a free-standing (010) film of 6 cation layers cut from antipolar orthorhombic (Pbca) Hf0.5Zr0.5O2, indexed on a 10.0 × 5.2 × 5.1 Å cell, Hf and Zr in alternate planes, with 2 × (O replaced by 2 F) on each face per 51 Å² cell by r2SCAN+rVV10 (remark: not checked against measurements) => average nearest-neighbour bond length in cation plane 1 starting from the higher-vacuum-level face 2.088 Å, average nearest-neighbour bond length in cation plane 2 starting from the higher-vacuum-level face 2.141 Å, average nearest-neighbour bond length in cation plane 3 starting from the higher-vacuum-level face 2.141 Å, average nearest-neighbour bond length in cation plane 4 starting from the higher-vacuum-level face 2.141 Å, average nearest-neighbour bond length in cation plane 5 starting from the higher-vacuum-level face 2.140 Å, average nearest-neighbour bond length in cation plane 6 starting from the higher-vacuum-level face 2.087 Å